Calculated properties

La3BiS6 (P21/m) by r2SCAN+rVV10 -> cell volume per atom 25 A^3/atom
Ag2CuMnO4 (C2/m) by DFT-PBE -> cell volume per atom 13 A^3/atom